Relaxed structures from a DFT study of S on C's site next to interstitial C in SiC (P63mc)

They can include metastable forms and reference structures, such as a clean host or a free molecule. Learned potentials proposed many of the starting structures, and made any amorphous part.

A periodic cell (C80SSi80), relaxed in HSE06:
161
Lattice="-6.1558 10.6622 0 7.6948 -2.6655 -10.0772 -12.3116 -5.3311 0" pbc="T T T"
Si 4.64 -2.573 -10.075
Si -6.227 -0.099 -10.074
Si -3.081 -0.002 -10.072
Si -7.866 2.627 -10.05
Si 4.613 2.642 -10.073
Si -1.405 2.684 -10.07
Si 1.587 2.665 -10.074
Si 3.06 5.312 -10.072
Si -2.934 5.53 -10.074
Si -5.101 2.319 -9.867
C -6.158 -5.323 -8.187
C -3.079 -5.335 -8.193
C -7.703 -2.677 -8.182
C -4.62 -2.665 -8.189
C -1.538 -2.666 -8.194
C 1.534 -2.65 -8.189
C 4.611 -2.646 -8.185
C -9.249 -0.012 -8.178
C -6.188 -0.024 -8.179
C -3.083 -0.006 -8.192
C -0.008 0.007 -8.191
C 3.072 0.006 -8.184
C -7.743 2.637 -8.165
C -10.795 2.663 -8.187
C -1.547 2.669 -8.191
C 1.539 2.662 -8.181
C -6.154 5.324 -8.2
C -3.061 5.338 -8.206
C -0.001 5.335 -8.193
C -4.694 2.59 -8.095
Si -4.622 -6.221 -7.562
Si -3.076 -3.554 -7.567
Si 0.002 -3.555 -7.567
Si -4.626 -0.89 -7.561
Si -1.54 -0.892 -7.56
Si 1.532 -0.881 -7.554
Si -3.086 1.76 -7.559
Si -0.003 1.777 -7.55
Si -7.696 4.428 -7.574
Si -4.619 4.429 -7.602
Si -1.534 4.447 -7.563
Si 1.528 4.436 -7.551
Si -3.083 7.122 -7.56
Si -0.015 7.112 -7.555
Si -6.158 -3.555 -7.55
Si -7.718 -0.911 -7.539
Si 4.613 -0.877 -7.549
Si -6.231 1.731 -7.475
Si -9.272 1.763 -7.535
Si 3.073 1.773 -7.542
C -7.696 -6.217 -5.657
C -6.153 -3.557 -5.655
C -3.075 -3.553 -5.678
C -10.778 -0.892 -5.656
C -4.621 -0.873 -5.676
C -1.543 -0.888 -5.667
C 1.532 -0.887 -5.663
C -12.32 1.778 -5.659
C -3.077 1.782 -5.669
C -0.002 1.778 -5.659
C -10.765 4.437 -5.672
C -7.677 4.428 -5.691
C -4.609 4.436 -5.694
C -1.537 4.445 -5.67
C -6.157 7.105 -5.673
C -3.083 7.109 -5.668
C -9.234 -3.558 -5.648
C -7.703 -0.903 -5.644
C -9.25 1.768 -5.645
C -6.185 1.761 -5.617
Si -4.613 -2.646 -5.063
Si -9.207 5.319 -5.086
Si -6.145 5.324 -5.059
Si -3.08 5.328 -5.053
Si -6.147 -5.341 -5.036
Si -10.774 -2.668 -5.03
Si -7.692 -2.68 -5.013
Si -1.539 -2.667 -5.045
Si -9.241 -0.009 -5.025
Si -6.165 -0.011 -5.019
Si -3.079 0.009 -5.046
Si -0.006 0 -5.039
Si 3.071 -0.005 -5.033
Si -10.782 2.666 -5.031
Si -7.712 2.665 -5.025
Si -4.622 2.666 -5.047
Si -1.539 2.672 -5.041
Si -0.002 5.332 -5.038
Si -4.623 7.996 -5.044
Si -1.547 7.997 -5.038
C -9.242 -5.341 -3.153
C -4.597 -2.616 -3.193
C -3.073 0.025 -3.163
C -0.007 0.002 -3.153
C -4.616 2.673 -3.159
C -1.535 2.679 -3.154
C -9.162 5.31 -3.226
C -6.133 5.328 -3.169
C -3.074 5.33 -3.163
C -7.689 8.001 -3.153
C -4.621 7.993 -3.155
C -10.771 -2.667 -3.142
C -7.684 -2.681 -3.115
C -12.308 0.004 -3.149
C -9.231 -0.005 -3.141
C -6.155 0.004 -3.145
C -13.859 2.663 -3.149
C -10.773 2.664 -3.139
C -7.698 2.669 -3.143
C -12.264 5.319 -3.145
Si -10.631 6.27 -2.641
Si -7.696 -4.472 -2.494
Si -10.783 -4.446 -2.517
Si -12.307 -1.771 -2.518
Si -9.228 -1.783 -2.506
Si -6.141 -1.767 -2.505
Si -3.056 -1.741 -2.526
Si -13.853 0.88 -2.526
Si -10.768 0.888 -2.515
Si -7.694 0.893 -2.517
Si -4.616 0.9 -2.522
Si -1.539 0.908 -2.523
Si -15.401 3.549 -2.52
Si -12.318 3.547 -2.521
Si -9.231 3.565 -2.529
Si -6.153 3.559 -2.524
Si -3.078 3.558 -2.524
Si -7.66 6.219 -2.531
Si -4.607 6.216 -2.526
Si -6.153 8.889 -2.521
C -10.201 6.516 -0.822
S -11.887 6.477 -0.67
C -10.862 -4.437 -0.625
C -12.304 -1.759 -0.625
C -9.233 -1.77 -0.619
C -6.13 -1.66 -0.621
C -2.973 -1.625 -0.635
C -13.868 0.834 -0.63
C -10.769 0.895 -0.622
C -7.712 0.922 -0.625
C -4.614 0.928 -0.627
C -1.539 0.947 -0.629
C -12.383 3.421 -0.619
C -15.422 3.524 -0.619
C -9.251 3.587 -0.63
C -6.158 3.562 -0.626
C -3.083 3.554 -0.627
C -14.117 6.17 -0.591
C -7.586 6.232 -0.631
C -4.59 6.21 -0.627
C -6.143 8.898 -0.626
Si -10.777 -2.662 -0.003
Si -7.685 -2.661 0
Si -13.842 -2.635 0
Si -12.305 0.002 0
Si -9.233 0.005 -0.003
Si -0.049 0.01 0
Si -6.161 0.071 -0.002
Si -7.707 2.686 -0.004
Si -4.619 2.682 0.001
Si -7.668 8.019 -0.009
